First-principles data

| compound | space group | method | result |
|---|---|---|---|
| Sc₂RhIr₁₁Sn₂B₂ | P4mm | r²SCAN | volume 14 Å³ per atom |
| Fe₂Al₅ | P4/mmm | r²SCAN | largest atomic moment 2.09 μB; magnetisation 0.00 T; size of the spin polarisation at Fermi level 0.00 %; lead of parallel spins over the best other order -25 meV per magnetic atom |